DFT results

ordered ZnTe$_{0.5}$Se$_{0.5}$ [Cm, no. 8] by Stillinger-Weber (force field) → bulk elastic modulus 74 GPa
chalcopyrite CuGaSe$_{2}$(110) surface, 5.9 Å film by LDA → electron affinity 5.0 eV; vs experiment: CuGaSe2 (I-42d): electron affinity 4 eV
ZrSeTe [P3m1, no. 156], two-dimensional structure, 2 layers by LDA → density of states N(E) averaged over approximately E$_{F}$ ± 0.2 eV 0.263 states/eV per atom
In$_{3}$P$_{2}$Sb [P3m1, no. 156], Sb-site Si (Si$_{\mathrm{Sb}}$), 1 in 4 by r²SCAN (remark: doubtful: the moment doesn't fit the electron count, so bands are partly filled on this k-mesh) → total spin magnetic moment of the cell 0.555 μ_B, maximum site-projected spin moment 0.056 μ_B